First-principles data

| Crystal | Symmetry | Case | Functional | Remark | Result |
|---|---|---|---|---|---|
| LiAuCuAl | F-43m | - | vdW-DF-C09 | - | density of states within about 0.2 eV of the Fermi energy 0.256 states/eV per atom; ⟨v_F⟩ 11.96 10⁵ m/s |
| TiSi | Pm-3m | at 1.5 GPa | DFT (r2SCAN) | - | density of states within about 0.2 eV of the Fermi energy 1.395 states/eV per atom; ⟨v_F⟩ 2.644 10⁵ m/s |
| Ru2PtNi | P2/m | - | DFT-PBE | - | density of states within about 0.2 eV of the Fermi energy 1.550 states/eV per atom; ⟨v_F⟩ 3.003 10⁵ m/s |
| Ag3NiAl4 | R3 | cell parameters taken from Pt3NiAl4 | PW91 | - | density of states within about 0.2 eV of the Fermi energy 0.227 states/eV per atom |
| Sn2S2SeTe | P3m1 | biaxial ε_∥ = -1%, (0001) plane | PBE+D3 | - | density of states within about 0.2 eV of the Fermi energy 0.249 states/eV per atom; strain energy 1.881 meV atom⁻¹; avg. in-plane stress (+ = tension) -1.062 GPa |
| FeNi3B2 | Fmm2 | +1% uniaxial strain along [010] | AM05 | not the ground state | density of states within about 0.2 eV of the Fermi energy 0.800 states/eV per atom; spin polarisation in the vicinity of the Fermi level -27.62 %; maximum spin magnetic moment on a single atom 1.737 μ_B |
| Re2Co4TlGa | R-3m | - | DFT (r2SCAN) | not the ground state | density of states within about 0.2 eV of the Fermi energy 0.927 states/eV per atom; spin polarisation in the vicinity of the Fermi level 38.29 %; maximum spin magnetic moment on a single atom 1.469 μ_B |
| MoReS2Se2 | P3m1 | - | DFT (r2SCAN) | - | density of states within about 0.2 eV of the Fermi energy 0.474 states/eV per atom |
| Hf3Ge2 | P4/mbm | biaxial ε_∥ = -2%, (110) plane | DFT-PBEsol | - | density of states within about 0.2 eV of the Fermi energy 0.664 states/eV per atom; strain energy 12.63 meV atom⁻¹; avg. in-plane stress (+ = tension) -5.547 GPa |
| Ga2NAs | R3m | - | DFT (r2SCAN) | - | density of states within about 0.2 eV of the Fermi energy 0.116 states/eV per atom |
| CoNiGe2Si2 | R-3m | - | DFT (LDA) | - | density of states within about 0.2 eV of the Fermi energy 0.202 states/eV per atom |
| Zn | R-3m | - | DFT-PBEsol | - | density of states within about 0.2 eV of the Fermi energy 0.262 states/eV per atom; ⟨v_F⟩ 14.08 10⁵ m/s |
| IrSi2 | Fm-3m | +2.4% strain applied along the [001] axis | WC | - | density of states within about 0.2 eV of the Fermi energy 0.341 states/eV per atom; ⟨v_F⟩ 8.032 10⁵ m/s |
| CsCl-type RuSi | - | +3% biaxial strain parallel to (110), zero out-of-plane strain | PW91 | - | density of states within about 0.2 eV of the Fermi energy 0.153 states/eV per atom; ⟨v_F⟩ 7.820 10⁵ m/s; strain energy 34.87 meV atom⁻¹; avg. in-plane stress (+ = tension) 14.03 GPa |
| TaNbS4 | P-6m2 | - | PBE+D3(BJ) | - | density of states within about 0.2 eV of the Fermi energy 0.808 states/eV per atom |
| HgPbO3 | R32 | - | PBE+D3 | doubtful | density of states within about 0.2 eV of the Fermi energy 0.137 states/eV per atom |
| Nb3Mo3Al2 | Pmm2 | -0.8% strain applied along the [100] axis | revTPSS | - | density of states within about 0.2 eV of the Fermi energy 0.906 states/eV per atom |
| Re2Pt2SnSb | R3m | cell parameters taken from Mn2Pt2SnSb | SCAN | - | density of states within about 0.2 eV of the Fermi energy 0.778 states/eV per atom; spin polarisation in the vicinity of the Fermi level -1.84 %; maximum spin magnetic moment on a single atom 1.382 μ_B |
| VSnSe4 | P-3m1 | biaxial ε_∥ = +2.25%, (0001) plane | r2SCAN+rVV10 | - | density of states within about 0.2 eV of the Fermi energy 0.507 states/eV per atom; spin polarisation in the vicinity of the Fermi level 73.37 %; maximum spin magnetic moment on a single atom 1.646 μ_B |
| SiC | Pmma | at a pressure of 4 GPa | GFN1-xTB (tight binding) | - | density of states within about 0.2 eV of the Fermi energy 0.169 states/eV per atom; ⟨v_F⟩ 7.078 10⁵ m/s |
| TiAs | P63/mmc | initial symmetry P63/mmc | DFT-PBE | - | density of states within about 0.2 eV of the Fermi energy 0.471 states/eV per atom; Hill shear modulus 71.79 GPa; E_VRH 179.2 GPa; elastic modulus C11 182.6 GPa; elastic modulus C12 74.93 GPa; elastic modulus C13 89.71 GPa |
| ZrTiN2 | P4/mmm | biaxial ε_∥ = -0.8%, (001) plane | DFT-PBE | - | density of states within about 0.2 eV of the Fermi energy 0.419 states/eV per atom; ⟨v_F⟩ 7.266 10⁵ m/s; strain energy 2.849 meV atom⁻¹; avg. in-plane stress (+ = tension) -5.212 GPa |
| CsBaSb4 | Pm | - | DFT-PBE | - | density of states within about 0.2 eV of the Fermi energy 0.299 states/eV per atom |
| Ta2Si3C3Sn2 | R3m | - | r2SCAN+rVV10 | - | density of states within about 0.2 eV of the Fermi energy 0.562 states/eV per atom |
| ZrV3Si4 | Pm | - | RPBE | - | density of states within about 0.2 eV of the Fermi energy 0.800 states/eV per atom |
| La2RuInO6 | I4/m | - | DFT-PBEsol | - | density of states within about 0.2 eV of the Fermi energy 0.545 states/eV per atom; spin polarisation in the vicinity of the Fermi level -97.76 %; maximum spin magnetic moment on a single atom 0.745 μ_B |
| delta′-Ti2N | I41/amd | -2.4% biaxial strain parallel to (001), zero out-of-plane strain | WC | - | density of states within about 0.2 eV of the Fermi energy 0.385 states/eV per atom |
| α-Bi | - | - | PW91 | doubtful | density of states within about 0.2 eV of the Fermi energy 0.072 states/eV per atom; Drude ħω_p (c-axis component) 1.845 eV; product of resistivity and electron mean free path, averaged over directions 88.68 10⁻¹⁶ Ω m²; c-axis resistivity–mean free path product 115.0 10⁻¹⁶ Ω m² |
| HfCoNiSi2 | Cmme | - | DFT (r2SCAN) | - | density of states within about 0.2 eV of the Fermi energy 0.525 states/eV per atom |
| Sr2RhO4 | I4/mmm | at 15 GPa | DFT-PBE | - | density of states within about 0.2 eV of the Fermi energy 0.566 states/eV per atom; maximum spin magnetic moment on a single atom 0.001 μ_B |
| TiSi2-type TiGe2 | - | biaxial ε_∥ = -0.75%, (001) plane | DFT (r2SCAN) | - | density of states within about 0.2 eV of the Fermi energy 0.338 states/eV per atom; strain energy 1.494 meV atom⁻¹; avg. in-plane stress (+ = tension) -1.714 GPa |
| Ti2AgIn | P4mm | +2% strain applied along the [100] axis | DFT (LDA) | - | density of states within about 0.2 eV of the Fermi energy 0.886 states/eV per atom; ⟨v_F⟩ 2.877 10⁵ m/s; strain energy -3.367 meV atom⁻¹; uniaxial stress (tension positive) -1.823 GPa |